Calculated properties

formula	symmetry	functional	magnetization M [μ_B/atom]
AlGa₂InO₆	R3, No. 146	DFT (r2SCAN)	0.00
GaCo₂BiO₅	Aem2, No. 39	r2SCAN+U+rVV10	0.00